Relaxed structures from a DFT study of Sn on Al's site in GaAl3P4 (P-43m)

They can include metastable forms and reference structures, such as a clean host or a free molecule. Learned potentials proposed many of the starting structures, and made any amorphous part.

A periodic cell (Al17Ga6P24Sn, charge +1), relaxed in r2SCAN:
48
Lattice="-5.4726 -5.4726 5.4726 -5.4726 5.4726 5.4726 -5.4726 0 -10.9453" pbc="T T T"
P -6.918 1.288 -6.76
Al -8.179 -2.712 -5.501
Ga -5.444 -0.033 -5.437
Al -8.242 2.761 -5.446
P -9.499 -4.187 -4.185
P -6.839 -1.382 -4.088
P -9.585 1.365 -4.098
P -4.103 1.367 -4.096
Al -8.175 0.032 -2.752
Sn -10.946 -2.74 -2.738
Al -2.738 -0.009 -2.736
Al -10.946 2.738 -2.736
Al -5.467 2.734 -2.733
P -4.103 -1.366 -1.365
P -12.308 1.365 -1.376
P -6.833 1.378 -1.363
P -9.578 4.097 -1.369
P -9.502 -1.294 -1.289
Al -8.176 -2.761 0.035
Ga -10.963 0.037 0.039
Ga -5.473 -0.005 -0.004
Al -8.207 2.737 0.002
P -12.305 -1.378 1.369
P -6.836 -1.361 1.377
P -9.569 1.381 1.38
P -4.112 1.368 1.367
P -6.847 4.107 1.364
Al -5.481 -2.739 2.733
Al -8.21 0 2.737
Al -2.769 -0.029 2.709
Al -5.486 2.735 2.719
Al -13.649 -0.029 2.765
Al -10.935 2.734 2.752
P -6.846 -4.106 4.097
P -9.585 -1.36 4.097
P -4.116 -1.377 4.104
P -12.308 1.368 4.107
P -6.851 1.382 4.093
P -4.111 4.09 4.088
Al -8.246 -2.761 5.437
Ga -5.459 0.036 5.434
Ga -5.504 5.439 5.437
Ga -10.948 -0.005 5.478
Al -8.215 2.737 5.471
P -6.92 -1.294 6.761
P -9.588 1.378 6.835
P -6.843 4.096 6.842
Al -8.247 0.031 8.225

A periodic cell (Al17Ga6P24Sn, charge -1), relaxed in r2SCAN with forces of up to 0.10 eV/Å left:
48
Lattice="-5.4726 -5.4726 5.4726 -5.4726 5.4726 5.4726 -5.4726 0 -10.9453" pbc="T T T"
P -6.82 -1.355 -9.575
Al -8.18 0.033 -8.203
P -6.923 1.214 -6.574
Al -8.178 -2.706 -5.498
Ga -5.424 -0.073 -5.356
Al -8.219 2.752 -5.415
P -9.376 -4.233 -4.203
P -9.581 1.388 -4.086
P -6.849 -1.405 -4.043
Sn -11.427 -3.165 -3.171
Al -8.268 -0.049 -2.71
Al -2.71 0.001 -2.708
Al -10.954 2.732 -2.738
Al -5.473 2.706 -2.732
P -9.689 -1.47 -1.467
P -4.104 -1.376 -1.373
P -6.868 1.342 -1.374
P -12.304 1.392 -1.366
P -9.568 4.09 -1.355
P -6.837 -4.108 -1.339
Al -8.269 -2.715 -0.046
Ga -16.364 -0.037 -0.037
Ga -10.933 -0.046 -0.046
Ga -5.482 -0.011 -0.002
Al -8.203 2.725 0.006
P -6.893 -1.361 1.35
P -9.59 1.353 1.349
P -9.541 -4.114 1.399
P -12.28 -1.387 1.387
P -4.101 1.369 1.36
P -6.842 4.116 1.362
Al -5.521 -2.706 2.735
Al -8.236 0 2.732
Al -5.466 2.746 2.691
Al -13.618 -0.04 2.775
Al -10.949 2.699 2.751
P -6.859 1.424 4.045
P -6.819 -4.098 4.131
P -9.588 -1.386 4.102
P -4.119 -1.359 4.085
Ga -5.444 0.122 5.395
Al -8.181 -2.717 5.505
Ga -10.937 -0.005 5.474
Al -8.201 2.746 5.488
P -6.959 -1.071 6.69
P -9.625 1.424 6.846
Al -8.248 0.106 8.215
P -9.535 -1.406 9.523

A periodic cell (Al35Ga12P48Sn, charge +1), relaxed in r2SCAN:
96
Lattice="5.4726 10.9453 5.4726 5.4726 5.4726 -10.9453 -5.4726 10.9453 -5.4726" pbc="T T T"
P 1.368 15.044 -12.314
Al 2.742 13.684 -10.939
Ga 0.026 16.387 -10.91
Al 2.77 19.13 -10.908
P 4.029 9.655 -9.657
P 1.359 12.324 -9.584
P -1.376 15.044 -9.571
P 4.104 15.053 -9.576
P 1.37 17.788 -9.565
P 4.11 20.53 -9.57
Sn 5.473 8.215 -8.209
Al 2.703 10.98 -8.189
Al 0.002 13.684 -8.207
Al 5.473 13.689 -8.208
Al 2.742 16.412 -8.199
Al 0 19.155 -8.197
Al 5.472 19.151 -8.209
Al 2.735 21.887 -8.199
Al 5.472 24.619 -8.209
P -1.365 12.31 -6.854
P 4.029 6.771 -6.768
P 1.366 9.577 -6.843
P 6.915 9.654 -6.761
P 4.102 12.322 -6.844
P 1.368 15.048 -6.841
P 6.841 15.052 -6.842
P 4.101 17.793 -6.843
P 1.367 20.522 -6.839
P 6.834 20.528 -6.849
P 4.099 23.265 -6.843
Ga 0.001 10.952 -5.47
Al -2.702 13.705 -5.504
Al 2.735 13.688 -5.467
Al 8.203 13.683 -5.476
Ga 0.005 16.423 -5.475
Ga 5.466 16.416 -5.477
Al 8.175 19.13 -5.506
Al 2.734 19.154 -5.472
Ga 5.465 21.891 -5.475
Al 2.704 8.234 -5.435
Ga 5.451 10.988 -5.43
P -4.031 12.241 -4.178
P 1.361 6.837 -4.094
P -1.365 9.573 -4.114
P 4.106 9.579 -4.097
P 1.374 12.314 -4.104
P 6.849 12.329 -4.085
P 9.576 15.045 -4.105
P -1.364 15.051 -4.103
P 4.105 15.051 -4.103
P 1.372 17.785 -4.104
P 6.835 17.79 -4.102
P 4.104 20.522 -4.107
Al 8.175 16.386 -2.759
Al -2.701 16.452 -2.755
Al 2.74 5.475 -2.734
Al 0.001 8.215 -2.737
Al -2.702 10.913 -2.711
Al 2.733 10.947 -2.728
Al 0.01 13.682 -2.737
Al 5.463 13.685 -2.727
Al 2.735 16.414 -2.737
Al 0.006 19.155 -2.748
Al 5.463 19.156 -2.736
Al 2.735 21.888 -2.745
P 1.366 4.104 -1.373
P 4.098 6.843 -1.368
P -1.382 6.855 -1.387
P 1.367 9.577 -1.368
P -1.365 12.32 -1.371
P 4.099 12.315 -1.369
P 1.368 15.05 -1.37
P 6.834 15.047 -1.361
P -1.36 17.802 -1.366
P 4.1 17.789 -1.374
P 1.373 20.517 -1.378
Ga 0.021 5.514 -0.041
Al 2.739 8.215 -0.001
Ga 0.005 10.945 0.005
Ga 5.471 10.947 -0.001
Al 2.735 13.682 -0.002
Al 8.205 13.677 0.001
Ga 0.005 16.419 -0.002
Ga 5.465 16.421 0
Al 2.735 19.149 -0.004
P 1.369 6.847 1.37
P 4.105 9.578 1.368
P 1.37 12.32 1.369
P 6.841 12.315 1.37
P 4.101 15.05 1.367
P 1.369 17.791 1.367
Al 2.73 10.939 2.728
Al 5.471 13.683 2.726
Al 2.733 16.414 2.727
P 4.099 12.317 4.091
Ga 5.445 10.913 5.435

A periodic cell (Al17Ga6P24Sn, charge +1), relaxed in HSE06:
48
Lattice="-5.4726 -5.4726 5.4726 -5.4726 5.4726 5.4726 -5.4726 0 -10.9453" pbc="T T T"
P -6.911 1.299 -6.772
Al -8.181 -2.715 -5.498
Ga -5.447 -0.032 -5.44
Al -8.24 2.757 -5.446
P -9.511 -4.174 -4.173
P -6.842 -1.382 -4.088
P -9.585 1.366 -4.095
P -4.101 1.367 -4.097
Sn -10.947 -2.738 -2.737
Al -5.466 -2.738 -2.72
Al -8.176 0.031 -2.75
Al -2.737 -0.009 -2.736
Al -10.947 2.74 -2.737
Al -5.468 2.733 -2.734
P -6.84 -4.105 -1.366
P -4.102 -1.368 -1.367
P -12.308 1.366 -1.376
P -6.835 1.38 -1.363
P -9.576 4.095 -1.37
P -9.509 -1.305 -1.302
Al -8.178 -2.758 0.033
Ga -10.96 0.033 0.036
Ga -5.473 -0.007 -0.004
Al -8.206 2.738 0.004
P -12.309 -1.377 1.37
P -6.839 -1.363 1.38
P -9.572 1.382 1.381
P -4.109 1.368 1.366
P -6.844 4.105 1.368
Al -5.481 -2.739 2.734
Al -8.211 0.002 2.736
Al -2.769 -0.027 2.711
Al -5.483 2.734 2.721
Al -13.654 -0.027 2.762
P -6.846 -4.105 4.098
P -9.583 -1.364 4.093
P -4.112 -1.379 4.104
P -6.851 1.382 4.092
P -4.105 4.09 4.088
Al -8.243 -2.758 5.44
Ga -5.46 0.034 5.435
Ga -5.501 5.439 5.438
Ga -10.947 -0.006 5.476
Al -8.215 2.738 5.47
P -6.91 -1.304 6.774
P -9.586 1.379 6.837
P -6.845 4.097 6.843
Al -8.243 0.031 8.223

A periodic cell (Al17Ga6P24Sn, net moment 1 μB), relaxed in HSE06:
48
Lattice="-5.4726 -5.4726 5.4726 -5.4726 5.4726 5.4726 -5.4726 0 -10.9453" pbc="T T T"
P -6.916 1.282 -6.783
Al -8.194 -2.721 -5.503
Ga -5.461 -0.05 -5.45
Al -8.241 2.752 -5.463
P -9.513 -4.197 -4.186
P -6.854 -1.393 -4.092
P -9.591 1.358 -4.111
P -4.113 1.358 -4.107
Sn -10.955 -2.726 -2.756
Al -8.194 0.016 -2.762
Al -2.745 -0.007 -2.746
Al -10.955 2.737 -2.748
Al -5.469 2.722 -2.74
P -6.854 -4.11 -1.379
P -4.111 -1.371 -1.376
P -12.316 1.359 -1.383
P -6.848 1.375 -1.377
P -9.586 4.083 -1.38
P -9.514 -1.313 -1.303
Al -8.185 -2.77 0.03
Ga -10.971 0.015 0.024
Ga -5.484 0 -0.014
Al -8.214 2.726 -0.002
P -12.313 -1.393 1.362
P -6.849 -1.366 1.371
P -9.586 1.379 1.371
P -4.117 1.36 1.361
P -6.853 4.099 1.355
Al -5.497 -2.749 2.723
Al -13.666 -0.045 2.746
Al -8.221 0.007 2.727
Al -2.773 -0.043 2.709
Al -10.945 2.725 2.749
Al -5.497 2.723 2.707
P -6.854 -4.113 4.091
P -9.588 -1.367 4.084
P -4.124 -1.391 4.094
P -6.86 1.377 4.086
P -4.117 4.078 4.076
Al -8.255 -2.77 5.428
Ga -5.469 0.015 5.429
Ga -5.507 5.421 5.432
Ga -10.956 0.001 5.465
Al -8.23 2.727 5.459
P -6.934 -1.304 6.758
P -9.595 1.373 6.834
P -6.857 4.085 6.835
Al -8.249 0.016 8.221

A periodic cell (Al17Ga6P24Sn, charge -1), relaxed in HSE06:
48
Lattice="-5.4726 -5.4726 5.4726 -5.4726 5.4726 5.4726 -5.4726 0 -10.9453" pbc="T T T"
P -6.817 -1.351 -9.572
Al -8.18 0.034 -8.202
P -6.92 1.218 -6.572
Al -8.177 -2.704 -5.497
Al -8.22 2.755 -5.41
Ga -5.422 -0.07 -5.349
P -9.37 -4.231 -4.195
P -9.574 1.384 -4.079
P -6.855 -1.4 -4.037
Sn -11.449 -3.197 -3.198
Al -8.278 -0.056 -2.693
Al -2.711 0.002 -2.706
Al -10.955 2.727 -2.736
Al -5.473 2.712 -2.731
P -9.715 -1.498 -1.498
P -4.102 -1.376 -1.367
P -6.868 1.345 -1.376
P -12.301 1.386 -1.358
P -9.575 4.091 -1.357
P -6.841 -4.096 -1.335
Al -8.283 -2.699 -0.056
Ga -10.912 -0.055 -0.059
Ga -16.358 -0.035 -0.035
Ga -5.486 -0.008 0
Al -8.207 2.726 0.003
P -6.895 -1.366 1.348
P -9.592 1.356 1.349
P -9.535 -4.105 1.401
P -12.274 -1.379 1.38
P -4.099 1.37 1.359
P -6.845 4.118 1.358
Al -5.522 -2.707 2.736
Al -8.238 -0.001 2.728
Al -5.467 2.747 2.687
Al -13.611 -0.043 2.781
Al -10.947 2.705 2.754
P -6.86 1.424 4.04
P -6.818 -4.099 4.135
P -9.584 -1.387 4.102
P -4.118 -1.362 4.084
Ga -5.44 0.124 5.393
Al -8.176 -2.716 5.509
Ga -10.936 -0.001 5.47
Al -8.196 2.745 5.49
P -6.948 -1.073 6.701
P -9.624 1.426 6.845
Al -8.249 0.109 8.218
P -9.535 -1.41 9.522

A periodic cell (Al17Ga6P24Sn, charge +1), relaxed in DD-RSH-CAM:
48
Lattice="-5.4726 -5.4726 5.4726 -5.4726 5.4726 5.4726 -5.4726 0 -10.9453" pbc="T T T"
P -6.924 1.293 -6.765
Al -8.18 -2.711 -5.5
Ga -5.444 -0.034 -5.438
Al -8.242 2.761 -5.446
P -9.494 -4.181 -4.18
P -6.844 -1.387 -4.081
P -9.58 1.371 -4.093
Al -8.175 0.033 -2.752
Sn -10.946 -2.74 -2.738
Al -2.738 -0.008 -2.736
Al -10.946 2.738 -2.736
Al -5.467 2.733 -2.733
P -6.841 -4.099 -1.37
P -4.097 -1.372 -1.371
P -12.314 1.37 -1.381
P -6.839 1.384 -1.367
P -9.572 4.091 -1.375
P -9.495 -1.3 -1.295
Al -8.176 -2.76 0.035
Ga -10.962 0.036 0.039
Ga -5.473 -0.006 -0.005
Al -8.207 2.738 0.002
P -9.57 -4.101 1.382
P -12.311 -1.383 1.375
P -6.841 -1.366 1.383
P -9.564 1.386 1.385
P -4.107 1.373 1.372
P -6.852 4.102 1.371
Al -5.482 -2.739 2.733
Al -8.21 0.001 2.737
Al -2.769 -0.027 2.709
Al -5.487 2.735 2.719
Al -13.649 -0.028 2.765
Al -10.935 2.734 2.752
P -6.851 -4.1 4.092
P -9.579 -1.366 4.09
P -4.109 -1.383 4.098
P -6.857 1.387 4.088
P -4.105 4.084 4.082
Al -8.246 -2.761 5.438
Ga -5.459 0.035 5.433
Ga -5.504 5.439 5.437
Ga -10.948 -0.006 5.477
Al -8.215 2.738 5.471
P -6.926 -1.299 6.768
P -9.583 1.384 6.84
P -6.848 4.091 6.848
Al -8.247 0.032 8.225

A periodic cell (Al17Ga6P24Sn, net moment 1 μB), relaxed in DD-RSH-CAM:
48
Lattice="-5.4726 -5.4726 5.4726 -5.4726 5.4726 5.4726 -5.4726 0 -10.9453" pbc="T T T"
P -6.92 1.283 -6.783
Al -8.193 -2.719 -5.504
Ga -5.461 -0.052 -5.45
Al -8.241 2.754 -5.462
P -9.51 -4.194 -4.185
P -6.856 -1.397 -4.088
P -9.589 1.363 -4.107
P -4.111 1.36 -4.104
Sn -10.956 -2.723 -2.755
Al -8.194 0.017 -2.763
Al -2.745 -0.005 -2.746
Al -10.955 2.739 -2.748
Al -5.469 2.721 -2.739
P -6.857 -4.109 -1.382
P -4.108 -1.373 -1.379
P -12.318 1.363 -1.387
P -6.85 1.376 -1.38
P -9.582 4.08 -1.381
P -9.507 -1.313 -1.303
Al -8.184 -2.772 0.031
Ga -10.973 0.015 0.024
Ga -5.483 0.001 -0.014
Al -8.213 2.725 -0.002
P -12.315 -1.396 1.366
P -6.851 -1.367 1.373
P -9.583 1.38 1.373
P -4.114 1.362 1.365
P -6.856 4.098 1.358
Al -5.497 -2.75 2.721
Al -13.666 -0.046 2.746
Al -8.22 0.008 2.727
Al -2.773 -0.044 2.709
Al -10.944 2.724 2.749
Al -5.498 2.722 2.707
P -6.856 -4.111 4.088
P -9.586 -1.369 4.081
P -4.123 -1.395 4.091
P -6.862 1.379 4.084
P -4.115 4.074 4.073
Al -8.257 -2.772 5.427
Ga -5.468 0.016 5.429
Ga -5.507 5.419 5.432
Ga -10.956 0.002 5.465
Al -8.23 2.726 5.458
P -6.94 -1.304 6.756
P -9.592 1.374 6.837
P -6.86 4.082 6.837
Al -8.248 0.016 8.222

A periodic cell (Al17Ga6P24Sn, charge -1), relaxed in DD-RSH-CAM:
48
Lattice="-5.4726 -5.4726 5.4726 -5.4726 5.4726 5.4726 -5.4726 0 -10.9453" pbc="T T T"
P -6.821 -1.356 -9.569
Al -8.182 0.033 -8.205
P -6.928 1.224 -6.579
Al -8.175 -2.703 -5.498
Ga -5.419 -0.068 -5.354
Al -8.224 2.757 -5.41
P -9.363 -4.229 -4.191
P -9.571 1.384 -4.076
P -6.857 -1.399 -4.038
Sn -11.434 -3.189 -3.189
Al -8.275 -0.054 -2.692
Al -2.712 0.001 -2.708
Al -10.957 2.724 -2.738
Al -5.473 2.712 -2.732
P -9.709 -1.499 -1.499
P -4.098 -1.379 -1.37
P -6.869 1.349 -1.377
P -12.304 1.388 -1.36
P -9.572 4.087 -1.363
P -6.842 -4.092 -1.337
Al -8.281 -2.698 -0.055
Ga -10.912 -0.054 -0.058
Ga -16.364 -0.03 -0.031
Ga -5.485 -0.008 0
Al -8.207 2.727 0.002
P -9.532 -4.1 1.402
P -12.276 -1.382 1.382
P -6.898 -1.367 1.35
P -9.589 1.36 1.352
P -4.096 1.373 1.363
P -6.848 4.115 1.361
Al -5.523 -2.708 2.734
Al -8.239 -0.002 2.728
Al -5.468 2.746 2.689
Al -13.608 -0.043 2.784
Al -10.948 2.707 2.752
P -6.863 1.422 4.04
P -6.823 -4.096 4.129
P -9.582 -1.391 4.099
P -4.115 -1.368 4.08
Ga -5.438 0.12 5.394
Al -8.178 -2.719 5.508
Ga -10.936 -0.003 5.47
Al -8.196 2.742 5.489
P -6.954 -1.082 6.707
P -9.621 1.428 6.848
Al -8.252 0.109 8.221
P -9.538 -1.41 9.523
